Simulation summary

| compound | space group | functional | remark | result |
|---|---|---|---|---|
| ordered Zr₀.₅Ti₀.₅O₂ | P2/c | DFT-r2SCAN | - | band edge's slope at 300 K (conduction edge at a fixed lattice) -0.19 meV/K; band edge's zero point shift (conduction edge at a fixed lattice) -250 meV; band edge's shift at 300 K (conduction edge at a fixed lattice) -272 meV |
| Mg3MoO6 | R3 | DFT-r2SCAN | - | band edge's slope at 300 K (conduction edge at a fixed lattice) -0.30 meV/K; band edge's zero point shift (conduction edge at a fixed lattice) -337 meV; band edge's shift at 300 K (conduction edge at a fixed lattice) -374 meV |
| pyrite-type magnesium peroxide | - | DFT-r2SCAN | The zero-point shift is larger than 1.5 eV, far beyond any that we have tested, so it's doubtful | band edge's slope at 300 K (conduction edge at a fixed lattice) -0.80 meV/K; band edge's zero point shift (conduction edge at a fixed lattice) -1488 meV; band edge's shift at 300 K (conduction edge at a fixed lattice) -1571 meV |
| Ba2InTaO6 | Fm-3m | DFT-r2SCAN | - | band edge's slope at 300 K (conduction edge at a fixed lattice) -0.45 meV/K; band edge's zero point shift (conduction edge at a fixed lattice) -330 meV; band edge's shift at 300 K (conduction edge at a fixed lattice) -408 meV |
| BeCdSn₂P₄ | I4̄ | DFT-r2SCAN | - | band edge's slope at 300 K (conduction edge at a fixed lattice) -0.23 meV/K; band edge's zero point shift (conduction edge at a fixed lattice) -42 meV; band edge's shift at 300 K (conduction edge at a fixed lattice) -88 meV |
| Zn4TeSe3 | P-43m | DFT-r2SCAN | - | band edge's slope at 300 K (conduction edge at a fixed lattice) -0.16 meV/K; band edge's zero point shift (conduction edge at a fixed lattice) -23 meV; band edge's shift at 300 K (conduction edge at a fixed lattice) -61 meV |
| ordered ZnTe₀.₇₅Se₀.₂₅ | P4̄3m | DFT-r2SCAN | - | band edge's slope at 300 K (conduction edge at a fixed lattice) -0.16 meV/K; band edge's zero point shift (conduction edge at a fixed lattice) -19 meV; band edge's shift at 300 K (conduction edge at a fixed lattice) -58 meV |
| MgGeAs2 | I-42d | DFT-r2SCAN | - | band edge's slope at 300 K (valence edge at a fixed lattice) 0.16 meV/K; band edge's zero point shift (valence edge at a fixed lattice) 22 meV; band edge's shift at 300 K (valence edge at a fixed lattice) 58 meV |
| Ca₂CdAs₂ | Cmc2₁ | DFT-r2SCAN | - | band edge's slope at 300 K (conduction edge at a fixed lattice) -0.23 meV/K; band edge's zero point shift (conduction edge at a fixed lattice) -34 meV; band edge's shift at 300 K (conduction edge at a fixed lattice) -83 meV |
| BiInSe₃ | R3m | DFT-r2SCAN | - | band edge's slope at 300 K (conduction edge at a fixed lattice) -0.22 meV/K; band edge's zero point shift (conduction edge at a fixed lattice) -26 meV; band edge's shift at 300 K (conduction edge at a fixed lattice) -80 meV |
| wurtzite-derived Zn₃MoN₄ | - | DFT-r2SCAN | - | band edge's slope at 300 K (valence edge at a fixed lattice) 0.19 meV/K; band edge's zero point shift (valence edge at a fixed lattice) 112 meV; band edge's shift at 300 K (valence edge at a fixed lattice) 146 meV |
| Al2SbAs | P-4m2 | DFT-r2SCAN | - | band edge's slope at 300 K (conduction edge at a fixed lattice) -0.14 meV/K; band edge's zero point shift (conduction edge at a fixed lattice) -26 meV; band edge's shift at 300 K (conduction edge at a fixed lattice) -55 meV |
| MgHgSeS | R3m | DFT-r2SCAN | - | band edge's slope at 300 K (valence edge at a fixed lattice) 0.13 meV/K; band edge's zero point shift (valence edge at a fixed lattice) 42 meV; band edge's shift at 300 K (valence edge at a fixed lattice) 68 meV |
| AgInTeSe | Cc | DFT-r2SCAN | - | band edge's slope at 300 K (valence edge at a fixed lattice) -0.07 meV/K; band edge's zero point shift (valence edge at a fixed lattice) 10 meV; band edge's shift at 300 K (valence edge at a fixed lattice) -14 meV |
| Ca2Ta2O7 | Fd-3m | DFT-r2SCAN | - | band edge's slope at 300 K (conduction edge at a fixed lattice) -0.26 meV/K; band edge's zero point shift (conduction edge at a fixed lattice) -246 meV; band edge's shift at 300 K (conduction edge at a fixed lattice) -285 meV |
| RhPSe | P2₁3 | DFT-r2SCAN | - | band edge's slope at 300 K (valence edge at a fixed lattice) 0.18 meV/K; band edge's zero point shift (valence edge at a fixed lattice) 44 meV; band edge's shift at 300 K (valence edge at a fixed lattice) 76 meV |
| stannite Cu2HgGeS4 | I-42m | DFT-r2SCAN | - | band edge's slope at 300 K (conduction edge at a fixed lattice) -0.03 meV/K; band edge's zero point shift (conduction edge at a fixed lattice) -21 meV; band edge's shift at 300 K (conduction edge at a fixed lattice) -22 meV |
| calcium nitride fluoride | Fd3̄m | DFT-r2SCAN | - | band edge's slope at 300 K (conduction edge at a fixed lattice) -0.52 meV/K; band edge's zero point shift (conduction edge at a fixed lattice) -160 meV; band edge's shift at 300 K (conduction edge at a fixed lattice) -259 meV |
| copper nitride | Pm3̄m | DFT-r2SCAN | - | band edge's slope at 300 K (valence edge at a fixed lattice) -0.19 meV/K; band edge's zero point shift (valence edge at a fixed lattice) -11 meV; band edge's shift at 300 K (valence edge at a fixed lattice) -57 meV |
| Ga3AlSb4 | P-43m | DFT-r2SCAN | - | band edge's slope at 300 K (valence edge at a fixed lattice) 0.13 meV/K; band edge's zero point shift (valence edge at a fixed lattice) 16 meV; band edge's shift at 300 K (valence edge at a fixed lattice) 44 meV |
| MgWO4 | P2/c | DFT-r2SCAN | - | band edge's slope at 300 K (conduction edge at a fixed lattice) -0.13 meV/K; band edge's zero point shift (conduction edge at a fixed lattice) -254 meV; band edge's shift at 300 K (conduction edge at a fixed lattice) -268 meV |
| CuAu-I ordered In₀.₅Ga₀.₅As | - | DFT-r2SCAN | - | band edge's slope at 300 K (conduction edge at a fixed lattice) -0.05 meV/K; band edge's zero point shift (conduction edge at a fixed lattice) -7 meV; band edge's shift at 300 K (conduction edge at a fixed lattice) -18 meV |
| chalcopyrite InAlAs2 | I-42d | DFT-r2SCAN | - | band edge's slope at 300 K (valence edge at a fixed lattice) 0.18 meV/K; band edge's zero point shift (valence edge at a fixed lattice) 28 meV; band edge's shift at 300 K (valence edge at a fixed lattice) 68 meV |
| yttrium indium oxide | P6₃cm | DFT-r2SCAN | - | band edge's slope at 300 K (conduction edge at a fixed lattice) -0.24 meV/K; band edge's zero point shift (conduction edge at a fixed lattice) -135 meV; band edge's shift at 300 K (conduction edge at a fixed lattice) -171 meV |